Calculated properties

a-TiO2, reaction Ti-O + NH3 → Ti-NH2 + H-O of one molecule with one Ti-O bond, after reaction at a single typical 2.02 Å bond, target Ti originally 6-fold coordinated by O, leaving O 3-fold by Ti at 109° and 129° to the bond by r²SCAN+rVV10 (remark: a learned potential made the glass; other bonds change too; the attacked bond doesn't fully break) -> d(Ti–O) between the attacked and leaving atoms 2.47 angstrom, distance of the molecule's nitrogen atom from the attacked titanium atom 2.08 angstrom, r(N_mol···H_transferred) 3.17 angstrom, d(O_leaving–H_transferred) 0.98 angstrom